DFT results

A nearest-neighbor V_N–V_B pair in BN (F-43m) (charge +1, spin 1/2, about Cs symmetry, nucleus: B with 4 N at 1.47 to 1.60 Å, 3.06 Å from the atom with the most spin, mean of 2 alike) was studied in DD-PBE0 on HSE06 geometries, where its isotropic ¹¹B hyperfine coupling a equals -3.82 MHz, its axial ¹¹B hyperfine coupling b (A∥ = a + 2b) equals 0.75 MHz, its quadrupole coupling eQVzz/h of ¹¹B equals -1.36 MHz and its net spin on the atom (in its Voronoi cell) equals -0.002 electrons.

Within DFT-HSE06, a nearest-neighbor C_N–B_Si pair in beta-Si3N4 (charge -1, spin 1/2, on the N site with 3 Si at a mean 1.73 Å, about Cs symmetry, nucleus: B with 3 N at 1.62 Å and 1 C at 1.64 Å, part of the defect, 1.64 Å from the atom with the most spin) (remark: in a test radical the isotropic part was over 25% off the all-electron value) is found to have an isotropic ¹¹B hyperfine coupling a of -24.7 MHz and an axial ¹¹B hyperfine coupling b (A∥ = a + 2b) of 1.45 MHz.

B on Si's site next to a vacancy of C in 4H-SiC (P63mc) (4H polytype, charge 0, spin 1/2, on the hexagonal site of C and the quasi-cubic site of Si, about Cs symmetry, nucleus: B with 3 C at 1.63 to 1.64 Å, part of the defect, 3.54 Å from the atom with the most spin) was studied in DFT-HSE06 (remark: in a test radical the isotropic part was over 25% off the all-electron value), where its isotropic ¹¹B hyperfine coupling a equals -0.79 MHz and its axial ¹¹B hyperfine coupling b (A∥ = a + 2b) equals 0.48 MHz.

B on Si's site next to N on O's site in alpha-quartz SiO2 (P3221) (charge -1, spin 1/2, about C1 symmetry, nucleus: B with 3 O at 1.47 Å and 1 N at 1.53 Å, part of the defect, 1.53 Å from the atom with the most spin) was studied in r²SCAN on HSE06 geometries (remark: in a test radical the isotropic part was over 25% off the all-electron value), where its isotropic ¹¹B hyperfine coupling a equals -25.8 MHz and its axial ¹¹B hyperfine coupling b (A∥ = a + 2b) equals 2.68 MHz.